When Fe replacing Co (site 2 of 8) in Co$_8$Ir$_3$Ni$_3$ (P3m1) (Fe doping level: 12.5%) is calculated with PBE, the electronic density of states near the Fermi level (within about 0.4 eV) is 1.233 states/eV per atom, the spin polarization around the Fermi energy is -38.44 %, the net spin magnetisation per cell is 17.77 μB and the maximum local spin moment is 2.579 μB.